First-principles data

Compound & Space group & Theory & Result \\
\hline
Ba2V2TeO10 & Pbca & r2SCAN shifted to the HSE06 gap & refractive index for 589 nm light polarised parallel to the a-axis 2.11; index of refraction for b-polarized light (589 nm) 2.12; index of refraction along c at a wavelength of 589 nm 2.08 \\
HfMn$_{2}$Nb & I4/mmm, #139 & r2SCAN & mean Bader atomic volume of hafnium 16.1 Å3; mean Bader atomic volume of niobium 19.3 Å3; mean Bader atomic volume of manganese 16.4 Å3 \\
CaCl$_{6}$FeNa$_{2}$ & P1, #1 & r2SCAN+U & magnetization 0.19 T \\
Nb3S4 & P-3m1 & r2SCAN+rVV10 & 4d-projected local density of states at the Fermi level per eV per niobium atom 0.57; 3p-projected local density of states at the Fermi level per eV per sulfur atom 0.066 \\
C$_{14}$H$_{15}$NO$_{2}$ & P$\bar{1}$, #2 & r2SCAN+rVV10 & B/G 2.57; longitudinal wave velocity 3.71 km s⁻¹; transverse speed of sound 1.88 km s⁻¹; average acoustic velocity 2.10 km s⁻¹; Debye temperature (Θ$_{D}$) 308 K; minimal lattice thermal conductivity (k$_{min}$) 1.0 W/(m K) \\
Ca2Pd3PtSb4 & P-4m2 & r2SCAN & 3d-projected local density of states at the Fermi level per eV per calcium atom 0.28; 4d-projected local density of states at the Fermi level per eV per palladium atom 0.24; 5d-projected local density of states at the Fermi level per eV per platinum atom 0.40; 5s-projected local density of states at the Fermi level per eV per antimony atom 0.054; 5p-projected local density of states at the Fermi level per eV per antimony atom 0.44 \\
I$_{2}$MoO & C2/m, #12 & r2SCAN+U+rVV10 & magnitude of the O quadrupole coupling constant 0.757 MHz; highest zero-field quadrupole resonance frequency of the O nuclei 0.219 MHz \\
CuIn$_{7}$Sr$_{2}$ & P$\bar{4}$m2, #115 & r2SCAN & ε′(633 nm) -5.7; imaginary part of the dielectric constant at a wavelength of 633 nm 27 \\
Pd$_{2}$RbSe$_{3}$ & P$\bar{3}$m1, #164 & r2SCAN+rVV10 & electron effective mass in the ab plane 0.37 mₑ; c-axis electron effective mass 16 mₑ \\
HNpS & P$\bar{6}$m2, #187 & r2SCAN & occupation n_6d per Np atom 2.0; occupation n_5f per Np atom 4.2; occupied Np 5f band center relative to the valence band maximum -0.51 eV; occupation n_1s per H atom 1.0; occupied H 1s band center relative to the valence band maximum -3.92 eV; occupation n_3p per S atom 4.5 \\
La3NbO7 & Pnma & r2SCAN & hole mass parallel to the c-axis 1.4 mₑ; hole effective mass along the b axis 3.5 mₑ; a-axis hole effective mass 8.3 mₑ \\
AlAuCu$_{2}$ & P4/mmm, #123 & r2SCAN & interband imaginary permittivity ε″ at 3 eV 9.5; interband imaginary permittivity ε″ at 5 eV 5.8 \\
GaLa$_{2}$Pt$_{2}$ & C2/c, #15 & r2SCAN & worst-axis resistivity scaling figure of merit ρ$_{0}$ × λ 26.0 ×10⁻¹⁶ Ω m² \\
HgTe$_{4}$V$_{2}$ & C2/m, #12 & r2SCAN+rVV10 & occupation n_5p per Te atom 4.5; Te 5p-band center vs. E$_{F}$ (occupied states) -2.72 eV \\
Cs2PtNpO6 & I4/mmm & r2SCAN & mean Bader atomic volume of cesium 32.5 Å3; mean Bader atomic volume of platinum 19.7 Å3; mean Bader atomic volume of neptunium 14.4 Å3; mean Bader atomic volume of oxygen 14.8 Å3 \\
Au$_{3}$ORb$_{6}$ & R$\bar{3}$, #148 & r2SCAN & formation energy per atom -0.47 eV per atom \\
CeSSe$_{2}$ & P2$_{1}$/m, #11 & r2SCAN+SOC & VB spin splitting 0.00 meV; spin-splitting coefficient α$_{VB}$ 0.00 eV Å; conduction-electron spin splitting 0.00 meV; conduction-band spin-splitting constant α 0.00 eV Å \\
Mo$_{2}$O$_{8}$Zr & P$\bar{3}$m1, #164 & HSE06 & calculated energy band gap 4.62 eV \\
Au$_{5}$Ba$_{12}$Pt$_{2}$ & C2/m, #12 & r2SCAN & Ba–Pt nearest-neighbor distance 3.07 Å; Ba–Au nearest-neighbor distance 3.13 Å \\
Ni$_{2}$SeTe & Cm, #8 & r2SCAN & CIE L* 82; a* (CIELAB colour) 1; CIELAB b* (+ yellow, − blue) 8; CIELAB chroma 8 \\
Ba$_{4}$GaPd$_{3}$ & Pmm2, #25 & r2SCAN & occupation n_5p per Ba atom 6.0; Ba 5p-band center vs. E$_{F}$ (occupied states) -14.06 eV; occupation n_4d per Pd atom 9.6; Pd 4d-band center vs. E$_{F}$ (occupied states) -2.66 eV; occupation n_4s per Ga atom 1.6; Ga 4s-band center vs. E$_{F}$ (occupied states) -5.99 eV \\
CdGeK$_{2}$Te$_{4}$ & I$\bar{4}$2m, #121 & r2SCAN+rVV10 & hole effective mass in the ab plane 0.63 mₑ; hole mass parallel to the c-axis 1.0 mₑ \\
MgHf2Ga9 & P4/mmm & r2SCAN & mean net atomic charge of Mg from Bader analysis 1.61 e; mean net atomic charge of Hf from Bader analysis 1.32 e; mean net atomic charge of Ga from Bader analysis -0.47 e \\
AlMo$_{2}$Si$_{3}$ & P4mm, #99 & r2SCAN & intensity reflection coefficient at 450 nm 46 %; intensity reflection coefficient at 550 nm 42 %; intensity reflection coefficient at 633 nm 40 %; intensity reflection coefficient at 650 nm 40 % \\
Cl$_{5}$CuRbTl & C2/c, #15 & r2SCAN+U+rVV10 & V$_{zz}$(Rb) 4.94 ×10²¹ V/m²; EFG asymmetry parameter η at the Rb site 0.11; magnitude of the Rb quadrupole coupling constant 16.0 MHz; highest zero-field quadrupole resonance frequency of the Rb nuclei 7.99 MHz; V$_{zz}$(Tl) -3.20 ×10²¹ V/m²; EFG asymmetry parameter η at the Tl site 0.90 \\
Ba2MgAl3Ge4 & P-4m2 & r2SCAN & atomic volume 23.4 Å³ per atom \\
Br$_{5}$PaZr & P2$_{1}$/m, #11 & r2SCAN+rVV10 & 6d-projected local density of states at the Fermi level per eV per protactinium atom 0.12; 5f-projected local density of states at the Fermi level per eV per protactinium atom 0.41; 4d-projected local density of states at the Fermi level per eV per zirconium atom 0.031; 4p-projected local density of states at the Fermi level per eV per bromine atom 0.006 \\
At$_{6}$Cs$_{2}$GdLi & Fm$\bar{3}$m, #225 & r2SCAN+rVV10 & formation energy per atom -1.41 eV per atom \\
Sr2Mg3Ag & R-3m & r2SCAN & intraband plasma frequency 4.27 eV; r.m.s. Fermi speed 5.58 ×10⁵ m/s; ρλ 16.8 ×10⁻¹⁶ Ω m²; lowest plasma frequency ω$_{p}$ 4.16 eV; largest intraband plasma frequency 4.33 eV; product of bulk resistivity and mean free path (ρ$_{0λ}$) along the optimal axis 16.3 ×10⁻¹⁶ Ω m² \\
Cr2FeZnN & P4/mmm & r2SCAN & volume-specific absorption cross-section σ$_{abs}$/V of a small sphere in H₂O (400–700 nm) 14 μm²/μm³; volume-specific absorption cross-section σ$_{abs}$/V of a small sphere in H₂O (700–1350 nm) 3.6 μm²/μm³ \\
Co$_{3}$MnTa$_{2}$ & R$\bar{3}$m, #166 & r2SCAN+SOC & MCA constant -14.1 MJ/m³; MCA energy -1.7 meV per magnetic atom; spin magnetization μ₀M 0.57 T \\
CsHgRuBr6 & C2 & r2SCAN+rVV10 & calculated energy band gap 0.51 eV \\